Calculations on CrAgCsCl6 [#5] with r2SCAN+U+rVV10 yield a Cl 3p electron count per atom (filled states) of 5.5 and a chlorine 3p band centre (filled states only, valence band top at zero) of -2.17 eV.